Computed values

tetragonal BaP₂Pd₂ in P4/mmm by DFT (r2SCAN) => net magnetic moment μ 0.00 μB per atom
rhombohedral Mg₃Sm₂Tl in R-3m by DFT (r2SCAN) => cell volume per atom 25.9 A^3/atom
orthorhombic AlCu₄Gd in Cmmm by DFT (r2SCAN) => volumetric mass density 7.96 g/cm^3, ΔE vs. competing phases -11 meV per atom, cohesive energy 4.17 eV/atom, density of states at the Fermi level 0.42 per eV per atom
monoclinic Cu₂MgO₄ in P2/m by DFT (r2SCAN) => theoretical band gap E_g 0.00 eV
trigonal FeInO₄Zn in P3m1 by r²SCAN+U+rVV10 => net magnetic moment μ 0.00 μB per atom
RbAgCl3 in I4/mmm by HSEsol => volumetric mass density 3.80 g/cm^3, ΔE vs. competing phases -22 meV per atom
FeBe3 in Pmmn by DFT (r2SCAN) => enthalpy of formation -0.08 eV/atom
orthorhombic LuO₈Sb₂Tl in Imm2 by r²SCAN+rVV10 => theoretical band gap E_g 0.89 eV